Calculated properties

Within r2SCAN on r2SCAN+rVV10 geometries, a Cl atom (in ClMoO2; bonded to Mo) of the adsorbed product of the step N-H* + MoO2Cl2 → N-MoO2Cl* + HCl on dimerized Si(100) (2×1) fully covered by NH2/H pairs, one per dimer, with the NH2 groups in line along one side of the row (surface concentration Γ = 0.85 nm⁻²) (remark: the product may have lower forms; less sure, as electrons probably drifted into a level that the hole pulls down) is found to have a QTAIM charge of Cl in the presence of the core hole, including the hole's charge of 0.10 e and a core-hole-induced increase in the adsorbate's Bader electron count (overestimates CT) of 0.35. Within r²SCAN, an asymmetric 91° GB with boundary planes (9 -1 2) and (0 1 -5) in MoSi2 with the C11b structure is found to have an excess volume per area, ΔV/A of 0.38 Å, a shortest Si–Si interatomic distance of 2.35 Å, a min. Si-Mo interatomic distance, d_min of 2.42 Å and a shortest Mo–Mo interatomic distance of 2.68 Å. The reaction H2(g) → H* + H* (dissociative adsorption; H goes to the Al adatom and H to the N rest atom) at an adatom and the nearest rest atom (bare Al and bare N) on clean AlN(000-1)-2×2 with Al adatoms (1.00 nm² cell) was studied in ωB97M-V//r2SCAN+rVV10 (remark: r2SCAN+rVV10 missed its lab check on barriers), where its E_a (relative to the adsorbed state) equals 0.58 eV, its ΔE_TS with reactants at infinite separation as reference equals 0.36 eV and its reverse activation energy equals 3.07 eV. C2H5(ads) on Mo(110) (A = 1.12 nm²) was studied in r2SCAN+rVV10//rev-vdW-DF2, where its average formation energy per adsorbate with respect to CH4 and H2 gases, 6.2 adsorbates/nm² equals 0.81 eV, its average formation energy per adsorbate with respect to CH4 and H2 gases, 8.0 adsorbates/nm² equals 1.14 eV and its average formation energy per adsorbate with respect to CH4 and H2 gases, 8.9 adsorbates/nm² equals 1.36 eV. Cu_i in α-quartz silicon(IV) oxide (spin state with total moment 1 μB for defect charge 0 and 0 μB for defect charge -1, metastable form of the defect at charge 0) was studied in HSE (remark: one charge is never the lowest (negative U); from an extrapolated curve; such barriers missed their lab check, and real ones can be far lower), where its classical hole capture barrier at charge -1 from the configuration coordinate diagram equals 2.41 eV. An In atom (neighbours O at 2.09, 2.14, 2.15, 2.17, 2.21 and 2.27 Å; nearest metal Ga at 3.00 Å; 5.32 Å from the defect) at an O vacancy holding one H (charge 0; as H on metal; the missing O was bonded to 2 Ga and 1 Zn; nearest metals Ga at 1.8 Å, Ga at 2.0 Å, Zn at 2.1 Å, Ga at 2.9 Å and Ga at 3.6 Å) in amorphous phase of In-Ga-Zn-O with 1:4:1 cation stoichiometry was studied in HSE06 on r2SCAN geometries (remark: a learned potential made the glass; it may ionize in a larger cell; this form is never the stable one in HSE06), where its spin-up minus spin-down s-electron count in the atomic PAW sphere equals 0.004 electrons, its atomic p spin population (PAW sphere) equals 0.001 electrons and its d spin density integrated over the atom's PAW sphere equals 0.001 electrons. amorphous indium zinc oxide (2:1 In:Zn) with one O replaced by F (site-averaged value) was studied in HSE (remark: a learned potential made the glass; not checked against measurements), where its incorporation energy of ½F2 into the O vacancy (initial charge +2, final charge +1, Fermi energy at the CBM, negative if exothermic) equals -3.77 eV. The band of the symmetric C-H stretch of CH2 bonded to C and S (one mode per cell) at the reacting site after the step EtSH → SEt* + H* (EtSH dissociates at a bond to H) on adsorbate-free Ru(0001) (simulation cell of 1.0 nm²) was studied in rev-vdW-DF2 (remark: not checked against measurements; the product may have lower forms), where its infrared intensity per cell for polarization perpendicular to the surface equals 0.1 km/mol. the elementary step CH3CCCCH3* + * → CH3CC* + CH3C* on Al-terminated RuAl(100) was studied in RPBE//rev-vdW-DF2 (remark: the saddle has no imaginary mode on a rigid slab), where its activation energy (E_a) relative to the adsorbed reactant state equals 1.57 eV. The 13 O atoms (those within 4 Å of the defect) at an O vacancy (charge 0; the missing O was bonded to 2 In and 2 Zn; nearest metals Zn at 1.6 Å, Zn at 1.9 Å, In at 2.1 Å, In at 2.5 Å and Ga at 3.4 Å) in amorphous In-Ga-Zn oxide (In:Ga:Zn = 2:1:1) was studied in r²SCAN (remark: not checked against measurements; a learned potential made the glass), where its average initial-state O 1s core-level binding energy shift relative to the same atoms in the defect-free structure equals 0.05 eV. Within rev-vdW-DF2, the band of the symmetric C-H stretch of CH3 bonded to Si (3 modes per cell) at the reacting site after the step O-H* + SiMe3(NMe2) → O-SiMe3* + HNMe2 on hydroxylated alpha-Al2O3 (0001) carrying 15.3 × 10¹⁴ bridging OH/cm² (simulation cell of 1.4 nm²) (remark: the product may have lower forms) is found to have a bond length averaged over the stretching bonds of 1.104 Å. an adatom of Ti on free-standing puckered monolayer GeS was studied in HSE (remark: the same atoms are lower as another defect; such sites, shapes and spins missed their lab check), where its M_tot (spin only, q = -1) equals 3 μ_B, its Ti–S bond length to the nearest neighbor (q = -1) equals 2.39 Å, its out-of-plane height of Ti above the monolayer's outer atomic plane in the -1 charge state equals 1.15 Å and its Bader (QTAIM) charge of the Ti atom, q = -1 equals 1.05 e.